DFT results

Compound & System & Theory & Remark & Reaction energy from the separated reactants to the product [eV] \\
\hline
fluorinated (111) facet of bixbyite Y$_{2}$O$_{3}$ carrying 9.3 F per square nanometre & etch step HBr(g) → Br (on 1 Y) + H (on 1 O) (HBr splitting its H-Br bond, starting over Y and O), 1.94 nm² supercell & HSE06-D3(BJ)//r2SCAN+rVV10 & not checked against measurements; the surface has many forms, and lower ones may exist & -1.86 \\